First-principles data

We ran DFT (PBE) on a neutral vacant Al site (VAl) (site 2 of 3) in ordered Ga0.5Al1.5O3 (space group R3) (calculated in a cell of 40 atoms) and found that its net spin magnetic moment per cell is 3 Bohr magnetons and its largest single-site spin moment (m_max) is 0.462 Bohr magnetons.

When a neutral vacant Sb site (VSb) (site 3 of 5) in ordered In0.2Al0.8Sb (space group P1) (calculated in a cell of 30 atoms) is calculated with hybrid DFT (HSE06) (remark: doubtful), the net spin magnetic moment per cell is 0.500 Bohr magnetons and the largest single-site spin moment (m_max) is 0.063 Bohr magnetons.

When As-site Se (SeAs) (site 3 of 3) in ordered AlAs0.5Sb0.5 (space group P1) (site fraction 1/6) is calculated with PBE+D3 (remark: doubtful), the net spin magnetic moment per cell is 0.000 Bohr magnetons and the largest single-site spin moment (m_max) is 0.000 Bohr magnetons.

We ran DFT (LDA) on a neutral vacant Sb site (VSb) in AlAs2In2Sb (space group P3m1) (calculated in a cell of 24 atoms) (remark: doubtful) and found that its net spin magnetic moment per cell is 0.000 Bohr magnetons and its largest single-site spin moment (m_max) is 0.000 Bohr magnetons.

We ran rev-vdW-DF2 on Se-site Br (BrSe) (next to 3 W) in CrSe4W (space group P-6m2) (site fraction 1/16) (remark: doubtful: the moment doesn't fit the electron count, so bands are partly filled on this k-mesh) and found that its net spin magnetic moment per cell is 0.598 Bohr magnetons and its largest single-site spin moment (m_max) is 0.637 Bohr magnetons.

When N-site Si (SiN) in hexagonal gallium mononitride (site fraction 1/18) is calculated with DFT (PBE) (remark: doubtful: the moment doesn't fit the electron count, so bands are partly filled on this k-mesh), the net spin magnetic moment per cell is 0.778 Bohr magnetons and the largest single-site spin moment (m_max) is 0.122 Bohr magnetons.

When a neutral vacant O site (VO) (4-fold site) in Ba2LaNbO6 (space group C2/m) (calculated in a cell of 40 atoms) is calculated with r2SCAN+D3(BJ)-ATM (remark: doubtful: the moment doesn't fit the electron count, so bands are partly filled on this k-mesh), the net spin magnetic moment per cell is 1.111 Bohr magnetons and the largest single-site spin moment (m_max) is 0.102 Bohr magnetons.

When a neutral vacant N site (VN) (site 3 of 4) in alpha-trigermanium tetranitride (calculated in a cell of 28 atoms) is calculated with PW91 (remark: doubtful), the net spin magnetic moment per cell is 0.391 Bohr magnetons and the largest single-site spin moment (m_max) is 0.070 Bohr magnetons.

When O substituting for N (site 4 of 4) in ScAl5N6 (space group R3) (1 in 12) is calculated with vdW-DF2, the net spin magnetic moment per cell is 0.905 Bohr magnetons and the largest single-site spin moment (m_max) is 0.195 Bohr magnetons.

We ran DFT (PBE) on a neutral vacant N site (VN) (site 1 of 8) in ordered Ge0.5Si2.5N4 (space group Pm) (calculated in a cell of 28 atoms) (remark: doubtful) and found that its net spin magnetic moment per cell is 1 Bohr magnetons.

We ran DFT (PBEsol) on a neutral vacant Cd site (VCd) in CdSe3Zn2 (space group P3m1) (calculated in a cell of 24 atoms) (remark: doubtful: the moment doesn't fit the electron count, so bands are partly filled on this k-mesh) and found that its net spin magnetic moment per cell is 0.778 Bohr magnetons and its largest single-site spin moment (m_max) is 0.172 Bohr magnetons.

When a neutral Cu interstitial in Mg4SeTe3 (space group Cm) (32-atom cell) is calculated with DFT (PBE) (remark: doubtful: the moment doesn't fit the electron count, so bands are partly filled on this k-mesh), the net spin magnetic moment per cell is 0.778 Bohr magnetons and the largest single-site spin moment (m_max) is 0.118 Bohr magnetons.

When neutral Li at an interstitial site (Li_i) in CaO (calcia) (space group I4/mmm) (biaxial ε_∥ = +3% on (001), 32 atoms/cell) is calculated with PBEsol+D3(BJ) (remark: doubtful), the net spin magnetic moment per cell is 0.183 Bohr magnetons and the largest single-site spin moment (m_max) is 0.006 Bohr magnetons.

When Al-site Pb (PbAl) (3-fold site) in AlGaNP (space group P3m1) (site fraction 1/8) is calculated with DFT (PBEsol) (remark: doubtful), the net spin magnetic moment per cell is 0.264 Bohr magnetons and the largest single-site spin moment (m_max) is 0.039 Bohr magnetons.

We ran DFT (LDA) on C substituting for N (site 5 of 8) in GaAlN2 (space group P3m1) (12.5% C) (remark: doubtful) and found that its net spin magnetic moment per cell is 0.209 Bohr magnetons and its largest single-site spin moment (m_max) is 0.061 Bohr magnetons.

We ran DFT (LDA) on Pb substituting for In in Sc3InGa2N6 (space group Cm) (1 in 4) (remark: doubtful) and found that its net spin magnetic moment per cell is 0.399 Bohr magnetons and its largest single-site spin moment (m_max) is 0.125 Bohr magnetons.

When a neutral vacant O site (Va_O) (site 3 of 8) in O8S2V (space group R3) (calculated in a cell of 33 atoms) is calculated with PBEsol+U, the net spin magnetic moment per cell is 3 Bohr magnetons and the largest single-site spin moment (m_max) is 1.123 Bohr magnetons.

When In substituting for Mg in MgB2TiO6 (space group R-3) (1 in 4) is calculated with DFT (PBE), the net spin magnetic moment per cell is 1 Bohr magnetons and the largest single-site spin moment (m_max) is 0.220 Bohr magnetons.

We ran r2SCAN+D3(BJ) on Sb-site Si (SiSb) in paraelectric antimony sulphoiodide (site fraction 1/8) and found that its net spin magnetic moment per cell is 0.998 Bohr magnetons and its largest single-site spin moment (m_max) is 0.265 Bohr magnetons.

We ran r2SCAN+rVV10 on a neutral vacant Ga site (VGa) in α-gallia (space group R-3c) (calculated in a cell of 40 atoms) and found that its net spin magnetic moment per cell is 3 Bohr magnetons and its largest single-site spin moment (m_max) is 0.550 Bohr magnetons.

When As-site Sn (SnAs) in ilmenite-type lithium metaarsenate (with 12.5% tin) is calculated with DFT (r2SCAN), the net spin magnetic moment per cell is 1 Bohr magnetons and the largest single-site spin moment (m_max) is 0.088 Bohr magnetons.

When a neutral vacant Si site (VSi) in thortveitite-type YDS (calculated in a cell of 33 atoms) is calculated with SCAN, the net spin magnetic moment per cell is 2 Bohr magnetons and the largest single-site spin moment (m_max) is 0.818 Bohr magnetons.

When a neutral vacant Si site (VSi) in sinoite (disilicon dinitride oxide) (calculated in a cell of 30 atoms) is calculated with DFT (r2SCAN), the net spin magnetic moment per cell is 4 Bohr magnetons and the largest single-site spin moment (m_max) is 0.644 Bohr magnetons.

We ran hybrid DFT (HSE06) on Mg substituting for Al in Ga2AlP2As (space group P3m1) (1 in 4) (remark: doubtful) and found that its net spin magnetic moment per cell is 0.000 Bohr magnetons and its largest single-site spin moment (m_max) is 0.000 Bohr magnetons.

When a neutral P-on-S antisite defect (PS) in Li3PS4 (lithium tetrathiophosphate) (space group I-42m) (calculated in a cell of 32 atoms) is calculated with DFT (LDA), the net spin magnetic moment per cell is 1 Bohr magnetons and the largest single-site spin moment (m_max) is 0.254 Bohr magnetons.

When neutral H at an interstitial site (H_i) in Al2Ga3InN6 (space group P3m1) (calculated in a cell of 36 atoms) is calculated with PBE+D3 (remark: doubtful), the net spin magnetic moment per cell is 0.122 Bohr magnetons and the largest single-site spin moment (m_max) is 0.041 Bohr magnetons.

We ran DFT (PBEsol) on neutral interstitial As (As_i) in AlAs2Ga10InP10 (space group P1) (calculated in a cell of 24 atoms) (remark: doubtful) and found that its net spin magnetic moment per cell is 0.315 Bohr magnetons and its largest single-site spin moment (m_max) is 0.041 Bohr magnetons.

We ran optB86b-vdW on In substituting for Si in MgZnSiO4 (space group Imma) (1 in 8) (remark: doubtful) and found that its net spin magnetic moment per cell is 0.001 Bohr magnetons and its largest single-site spin moment (m_max) is 0.000 Bohr magnetons.

When S-site Br (BrS) (site 2 of 5) in ordered Hg0.2Mg0.8S (space group Cm) (site fraction 1/15) is calculated with hybrid DFT (HSE06) (remark: doubtful), the net spin magnetic moment per cell is 0.500 Bohr magnetons and the largest single-site spin moment (m_max) is 0.093 Bohr magnetons.

When Ni-site Au (AuNi) in Cl4MnNi (space group Cmmm) (site fraction 1/4) is calculated with DFT (PBE), the net spin magnetic moment per cell is 13 Bohr magnetons and the largest single-site spin moment (m_max) is 4.256 Bohr magnetons.

When Ni-site Al (AlNi) in AsMn3Ni3P2 (space group P-6) (site fraction 1/9) is calculated with DFT (PBE) (remark: not the ground state; doubtful), the net spin magnetic moment per cell is 19.95 Bohr magnetons.

When O-site N (NO) (3-fold site) in M'-yttrium orthotantalate (space group P2/c) (site fraction 1/16) is calculated with DFT (PBEsol), the net spin magnetic moment per cell is 0.999 Bohr magnetons.